Computed values

When cubic Gd2RuGa6 (space group Fm-3m) is calculated with r2SCAN, the field gradient Vzz (Gd) is -0.13 ×10²¹ V/m², the field gradient's asymmetry (Gd) is 0.00, the quadrupole coupling size (Gd) is 4.13 MHz, the highest NQR line (Gd) is 2.07 MHz, the field gradient Vzz (Ga) is -2.61 ×10²¹ V/m² and the field gradient's asymmetry (Ga) is 0.00.
We ran r2SCAN on eta-Hf3N2 (space group R-3m) and found that its electrons per atom (filled shells, Hf 5d) is 2.6, its band centre from the Fermi level (filled shells, Hf 5d) is -3.01 eV, its electrons per atom (filled shells, N 2p) is 4.1 and its band centre from the Fermi level (filled shells, N 2p) is -5.51 eV.
When Ba6Ag2N (space group P21/c) is calculated with r2SCAN, the field gradient Vzz (N) is 0.51 ×10²¹ V/m², the field gradient's asymmetry (N) is 0.91, the quadrupole coupling size (N) is 0.254 MHz and the highest NQR line (N) is 0.248 MHz.
When orthorhombic Na2PuF6 (space group Immm) is calculated with r2SCAN, the energy above hull is 7 meV/atom, the cohesive energy is 4.73 eV/atom, the density is 5.50 g/cm³ and the formation energy with spin-orbit coupling is -3.555 eV/atom.
We ran HSE06 on orthorhombic K2ZnSi (space group Cmcm) and found that its calculated band gap is 0.77 eV.
When monoclinic Pb2HgCl4 (space group C2/m) is calculated with HSE06, the calculated band gap is 2.32 eV.
We ran r2SCAN on orthorhombic MgMnSn (space group Pnma) and found that its quadrupole coupling size (Mn) is 9.46 MHz, its highest NQR line (Mn) is 2.57 MHz, its field gradient Vzz (Sn) is -7.28 ×10²¹ V/m² and its field gradient's asymmetry (Sn) is 0.91.
We ran r2SCAN on tetragonal YPt4Ga2 (space group P42/mnm) and found that its absorption of a small sphere in water (400 to 700 nm) is 15 μm²/μm³ and its absorption of a small sphere in water (700 to 1350 nm) is 4.8 μm²/μm³.